Calculations on interstitial-site O at the 77° asymmetric boundary joining (9 -5 -4 -3) and (-3 8 -5 -7) grain surfaces in Ru (hcp) (rank 85 among 116 sites, lowest MLIP energy first, solute density 1.09 nm⁻²) with r2SCAN (remark: not checked against measurements; may depend on the cell's size) yield a segregation energy from its most stable site in bulk Ru (negative if bound) of -0.42 eV.